Simulation summary

HfZrO4 (HZO) (space group Pc, No. 7), complex formed by a Sr-for-Hf substitution and a W-for-Hf substitution, polar orthorhombic phase, Hf and Zr in alternate (001) planes, charge -2, spin 1, about C1 symmetry, nucleus: Hf with 7 O at 2.04 to 2.25 Å, 3.49 Å from the atom with the most spin by HSE06 hybrid DFT → spin density integrated over the atom's Voronoi cell 0.003 electrons, integrated d spin density inside the atomic PAW sphere 0.002 electrons
zinc-blende GaAs (space group F-43m), Ga on As's site next to N on As's site, charge 0, spin 1, about Cs symmetry, nucleus: As with 4 Ga at 2.44 to 2.56 Å, 3.81 Å from the atom with the most spin, mean of 2 alike by HSE06 hybrid DFT (remark: the ground state is unsure; the isotropic part lacks core polarization; in a test radical the isotropic part was over 25% off the all-electron value) → smallest-magnitude principal value of the ⁷⁵As hyperfine tensor 19.3 MHz, arsenic-75 hyperfine tensor eigenvalue with the middle absolute value 20.2 MHz, ⁷⁵As hyperfine principal component Azz (largest in magnitude) 39.0 MHz